Simulation summary

With HSE06-D3(BJ)//r²SCAN+rVV10, we obtain for the etch step (*Si)GeH2Cl + H(g) → *Si• + GeH3Cl(g) (H• breaking the last Ge-Si back bond, from the Ge side) on H-Si(111) surface with each top Si atom singly terminated (1.15 nm² cell) (remark: its k-points omit Γ, so the gap may be too wide) a calculated E_g of the thin slab before reaction, surface states included of 1.85 eV, a slab HOMO energy vs. vacuum before the reaction step of -5.58 eV, a LUMO level of the slab before the etch step (E_vac = 0) of -3.72 eV, a calculated HOMO–LUMO gap of the thin slab after the step (including surface states, any gaseous product removed) of 1.52 eV, a top of the slab's occupied states relative to vacuum at the end of the step, with any evolved gas removed of -5.30 eV and an E_LUMO − E_vac of the slab (after the step, any gaseous product desorbed) of -3.78 eV.